DFT results

When orthorhombic Zr2CrMnCo2 intermetallic (space group Cmcm) (+3% biaxial strain in the (100) plane, other dimensions held) is calculated with PBEsol+DMFT, the largest lasting magnetic moment of any d shell in the paramagnetic regime is 1.433 Bohr magnetons, the largest instantaneous d-shell moment m_inst is 2.455 Bohr magnetons and the quasiparticle mass renormalisation is 1.927.
When tetragonal YFeIrSi2 (yttrium iron iridium silicide) (space group I-4m2) (-1% biaxial strain in the (001) plane) is calculated with PBEsol+DMFT, the largest lasting magnetic moment of any d shell in the paramagnetic regime is 0.258 Bohr magnetons, the largest instantaneous d-shell moment m_inst is 1.690 Bohr magnetons and the quasiparticle mass renormalisation is 1.244.
When L10 NiPt (space group P4/mmm) (+2.4% biaxial strain in the (100) plane) is calculated with PBEsol+DMFT, the largest lasting magnetic moment of any d shell in the paramagnetic regime is 0.351 Bohr magnetons, the largest instantaneous d-shell moment m_inst is 1.068 Bohr magnetons and the quasiparticle mass renormalisation is 1.681.
We ran PBEsol+DMFT on Ta2NiAs (space group P21/m) (-1% biaxial strain in the (100) plane) and found that its largest lasting magnetic moment of any d shell in the paramagnetic regime is 0.055 Bohr magnetons, its largest instantaneous d-shell moment m_inst is 1.025 Bohr magnetons and its quasiparticle mass renormalisation is 1.089.
We ran PBEsol+DMFT on L21 MnCo2Si (+2.4% biaxial strain in the (001) plane, other dimensions held) and found that its largest lasting magnetic moment of any d shell in the paramagnetic regime is 3.356 Bohr magnetons and its largest instantaneous d-shell moment m_inst is 3.547 Bohr magnetons.
When monoclinic Ba1 Fe1 La1 O6 Ta1 (space group Cm) (on the lattice of BaLaFeBiO6) is calculated with PBEsol+DMFT, the largest lasting magnetic moment of any d shell in the paramagnetic regime is 3.865 Bohr magnetons and the largest instantaneous d-shell moment m_inst is 3.885 Bohr magnetons.
We ran PBEsol+DMFT on monoclinic MnCrB8 (manganese chromium boride) (space group P2/m) and found that its largest lasting magnetic moment of any d shell in the paramagnetic regime is 0.500 Bohr magnetons, its largest instantaneous d-shell moment m_inst is 1.811 Bohr magnetons and its quasiparticle mass renormalisation is 1.672.
We ran PBEsol+DMFT on trigonal Mn3 Se2 Sn3 Te4 (space group P3m1) and found that its largest lasting magnetic moment of any d shell in the paramagnetic regime is 4.741 Bohr magnetons and its largest instantaneous d-shell moment m_inst is 4.768 Bohr magnetons.
We ran PBEsol+DMFT on monoclinic C2H8CoN2O4Te2 (space group P2_1/c) (at 8 GPa) and found that its largest lasting magnetic moment of any d shell in the paramagnetic regime is 2.841 Bohr magnetons and its largest instantaneous d-shell moment m_inst is 2.882 Bohr magnetons.
We ran PBEsol+DMFT on tetragonal Gd3TiO (gadolinium titanium oxide) (space group P-4m2) (on the lattice of Gd3ZrO) and found that its largest lasting magnetic moment of any d shell in the paramagnetic regime is 0.669 Bohr magnetons, its largest instantaneous d-shell moment m_inst is 1.771 Bohr magnetons and its quasiparticle mass renormalisation is 1.331.
We ran PBEsol+DMFT on Pt7Ni4 (space group P-1) (-1% biaxial strain in the (010) plane) and found that its largest lasting magnetic moment of any d shell in the paramagnetic regime is 0.382 Bohr magnetons, its largest instantaneous d-shell moment m_inst is 1.057 Bohr magnetons and its quasiparticle mass renormalisation is 1.598.
We ran PBEsol+DMFT on WMoSTe3 (space group P3m1) and found that its largest lasting magnetic moment of any d shell in the paramagnetic regime is 0.000 Bohr magnetons, its largest instantaneous d-shell moment m_inst is 1.782 Bohr magnetons and its quasiparticle mass renormalisation is 1.099.